SrCaPt$_{2}$Ga (space group Imm2)
functional: DFT-PBEsol
remark: without LO-TO splitting
ω$_{max}$(Γ): 216 cm^-1

VW2MoSi8 (space group Pmmm)
functional: PET-OMat-S (machine-learned potential)
polycrystalline shear modulus in the Voigt-Reuss-Hill approximation: 155.5 GPa
VRH Young's modulus: 370.9 GPa
VRH Poisson's ratio: 0.192
speed of sound (longitudinal, polycrystalline): 7.326 km s⁻¹
isotropic aggregate V$_{S}$: 4.522 km s⁻¹
Θ$_{D}$ (elastic): 624.5 K

CaZr2TeO8 (space group Cmmm)
functional: DFT-HSE06
lowest ω$_{opt}$(Γ) (< 0 if imaginary): 106.5 cm^-1

LaMo$_{2}$Si$_{2}$C (space group P4/mmm), uniaxial ε_[110] = +2.4%, ε$_{⊥}$ = 0
functional: DFT-PBEsol
lowest ω$_{opt}$(Γ) (< 0 if imaginary): 115.3 cm^-1